Formula; Symmetry; Case; Theory; Remark; Result
AuCuIn2Sn4; P3m1, trigonal; Sn_Cu (q = 0), 32-atom host supercell, chemical potentials taken from the elemental phases; PBEsol; -; formation energy E_f 0.3 eV
Hf2TlC; P63/mmc; Ag substituting for Tl, 1 in 8; r2SCAN; -; substitution energy 1.0 eV
Hf3S3Se2Te; P3m1, trigonal; -; rVV10; doubtful; DOS near EF (about ±0.4 eV) 0.197 states/eV per atom
MgZn2WO6; R3, rhombohedral; Vac_O (q = 0) (4-fold site), 40-atom host supercell, chemical potentials taken from the elemental phases; r2SCAN+D3(BJ)-ATM; -; formation energy E_f 5.1 eV
Y6PdBi2; P-62m, hexagonal; (10-10)-oriented surface, 7.2 Å thin film; PBEsol; -; DOS near EF (about ±0.2 eV) 1.295 states/eV per atom
YInGaN3; -; (100) thin film, thickness ≈ 11 Å, indices referred to the ordered cell, P substituted for the outermost N; r2SCAN; -; E_vac − E_CBM 5.5 eV
PuOsB4; Cmmm, orthorhombic; (010)-oriented surface, 14.1 Å thin film; LDA; not the ground state; "DOS near EF (about ±0.2 eV) 1.103 states/eV per atom; DOS spin polarization near EF 75.65 %; largest local magnetic moment (spin contribution) 4.223 Bohr magnetons"
Bi3Se4; R-3m, rhombohedral; Ca_Bi (site 2 of 2), 1 in every 12 substituted; rVV10; -; substitution energy -3.4 eV
Hf3Pt2NiAl3; P-62m, hexagonal; -; optPBE-vdW; doubtful: it includes the strain energy of another functional's geometry; heat of formation -0.9 eV/atom
mitrofanovite Pt3Te4; -; Fe_Pt (next to 3 Pt and 3 Te), 1 in every 12 substituted; PBEsol+DMFT; -; "highest long-lived on-site d-electron moment in the paramagnetic (PM) phase 2.505 Bohr magnetons; maximum short-time (τ = 0) d-shell moment 2.723 Bohr magnetons"
TiPtS4; P-3m1, trigonal; N_S (next to 3 Ti), 1 in every 16 substituted; rev-vdW-DF2; -; DOS near EF (about ±0.4 eV) 0.169 states/eV per atom
Cs2CoS2F; P-3m1, trigonal; Tl_Cs, 1 in every 8 substituted; r2SCAN; -; "a 3.640 angstrom; lattice constant c 11.59 angstrom; mean dopant-site bond length (CN = 3) 2.810 angstrom; relative change in mean atomic volume 0.245 %"
Nb3C2; R-3c; -; PBEsol; -; bulk modulus B0 273 GPa
YSc4In2N7; C2/m, monoclinic; -; DD-r2SCANH; -; "theoretical maximum gap around the Fermi energy 2.033 eV; theoretical HOMO-LUMO energy gap ΔEHL 2.033 eV"
ZnCdHg6Te8; Pm, monoclinic; -; r2SCAN; -; alloy formation enthalpy from the Pmn21 parent compounds CdHg3Te4 and ZnHg3Te4 1.919 meV atom⁻¹
MnNi2Al3; P4/mmm, tetragonal; -; r2SCAN; -; "DOS near EF (about ±0.4 eV) 0.442 states/eV per atom; DOS spin polarization near EF -0.35 %; largest local magnetic moment (spin contribution) 3.153 Bohr magnetons"
Sn6GeSi5; Pm, monoclinic; Sb_Sn (site 3 of 6), 1 in every 12 substituted; PBEsol; -; substitution energy 0.3 eV
Pb3Sn2HgTe6; Pm, monoclinic; Sb_Te (next to 5 Pb and 1 Sn), 1 in every 12 substituted; PBEsol; -; DOS near EF (about ±0.4 eV) 0.356 states/eV per atom
In4Al4As5Sb3; Cm; neutral Al-on-As antisite (site 3 of 5), 32-atom cell; HSE06; -; theoretical HOMO-LUMO energy gap ΔEHL 0.000 eV
Rb2ZrF6; P-3m1; O substituting for F, 1 in 18; r2SCAN; -; "net magnetic moment of the simulation cell (spin only) 1 Bohr magnetons; largest local magnetic moment (spin contribution) 0.866 Bohr magnetons"
Ca2Rh3PtSn4; P-4m2, tetragonal; Vac_Rh (q = 0) (5-fold site), 30-atom host supercell, chemical potentials taken from the elemental phases; MACE-MPA-0 (machine-learned potential); doubtful: it relaxed to a cell whose proportions differ from the given one's by over 8%; formation energy E_f 1.0 eV
Ba2MgO3; C2/c, monoclinic; -; HSE06; -; heat of formation -2.6 eV/atom
Ti2TaNbC4; P4mm; Hf substituting for Ti (site 1 of 2), 1 in 8; r2SCAN; -; DOS near EF (about ±0.4 eV) 0.265 states/eV per atom
ScNbC2; P6_3/mmc, hexagonal; (11-20)-oriented surface, 8.0 Å thin film; HSE06; -; electron work function 3.5 eV